Calculated properties

crystal; space group; system; method; remark; result
RbNbCl6; R-3, no. 148; -; PBEsol; -; "elastic stiffness c44 6.10 GPa; Poisson's ratio (Voigt–Reuss–Hill average) 0.280; aggregate compressional wave velocity V_P 2.375 km s⁻¹; polycrystalline shear wave velocity 1.312 km s⁻¹; elastic Debye temperature θ_D 144.3 K"
Zr5Se4; I4/m, no. 87; (001)-oriented surface, slab thickness = 3.6 Å; PBEsol; -; VBM depth below vacuum 3.8 eV
Mg2ZnSSe2; Cmc21, no. 36; -; r²SCAN; -; V/N 24 Å³ per atom
La2YSb2; P4/mbm; -; vdW-DF-cx; doubtful: it includes the strain energy of another functional's geometry; formation energy per atom -1.1 eV atom⁻¹
Fe3Pt4In; Pmmm, no. 47; -; r²SCAN; -; magnetic moment per atom 1.3 Bohr magnetons per atom
HfZrTaTe4Se2; Cm, no. 8; -; HSE06+D3(BJ); -; V/N 25 Å³ per atom
cubic triniobium tin; -; La(Nb) defect, on 1 of 24 sublattice sites; HSE06; -; energy of substitution 2.1 eV
CuBiO3; -; (001) film, about 13 Å thick (on the ordered crystal's own axes), with As for the outermost Bi; HSEsol+SOC; -; VBM depth below vacuum 7.1 eV
Co12CuPd3; P-6m2; -; PET-OMat-S (machine-learned potential); -; "modulus of rigidity (Hill average) 78.51 GPa; aggregate Young's modulus Y (VRH) 204.9 GPa; elastic stiffness c11 296.9 GPa; elastic stiffness c12 134.7 GPa; elastic stiffness c13 99.91 GPa; elastic stiffness c33 315.5 GPa"
Si4CGe3; I-42m, no. 121; (100)-oriented surface, slab thickness = 13.1 Å; r²SCAN; -; E_vac − E_CBM 4.8 eV
GaAlSeS; P3m1, no. 156; two-dimensional (2D) nanosheet, layer count 4; r2SCAN+D3(BJ); doubtful; E_vac − E_CBM 3.3 eV
YPtAg2; I4/mmm, no. 139; In(Ag) defect, on 1 of 18 sublattice sites; BEEF-vdW; -; density of states within about 0.4 eV of the Fermi energy 0.317 states/eV per atom
Cs2H4AsPO8; C2, no. 5; -; PBEsol; -; formation energy per atom -1.7 eV atom⁻¹
WMoSe2Te2; P-3m1, no. 164; As(Te) defect (site 2 of 2), on 1 of 16 sublattice sites; r2SCAN+rVV10; -; energy of substitution 0.7 eV
NbNi3; R-3m, no. 166; (0001)-oriented surface, slab thickness = 6.4 Å; EV93; -; E_vac − E_F 4.2 eV
K2Cd3SnP4; P1, no. 1; -; optB88-vdW; -; calculated gap between the highest occupied and lowest unoccupied levels 0.000 eV
GaB2P2Sb; P3m1, no. 156; (11-20)-oriented surface, slab thickness = 5.4 Å; HSEsol; -; calculated E_gap 0.0 eV
Nb5WC2N4; P3m1, no. 156; V(Nb)^{0} defect (site 4 of 5), supercell size: 48 atoms; HSE06; -; density of states within about 0.4 eV of the Fermi energy 0.214 states/eV per atom
delafossite CuGaO2; R-3m; -; vdW-DF2; doubtful: it includes the strain energy of another functional's geometry; formation energy per atom -1.5 eV atom⁻¹
SrNiCu2; R-3m, no. 166; (11-20)-oriented surface, slab thickness = 8.2 Å; r²SCAN; -; surface energy 1.2 J/m2
YZr2Zn9; R-3m; -; rev-vdW-DF2; -; density of states within about 0.4 eV of the Fermi energy 0.674 states/eV per atom
La5ScZn4; -; (110) film, about 8 Å thick, with Hg for the outermost Zn; r²SCAN; -; density of states within about 0.2 eV of the Fermi energy 1.017 states/eV per atom
NiCu5Al4; Cm, no. 8; Al(Cu)^{0} defect (next to 6 Al, 4 Cu and 2 Ni), 30-atom host supercell, chemical potentials taken from the elemental phases; LDA; doubtful: it includes the strain energy of another functional's geometry; formation energy E_f 0.1 eV
cubic antiperovskite Ba3SnO; -; -; MS0; -; calculated gap between the highest occupied and lowest unoccupied levels 0.000 eV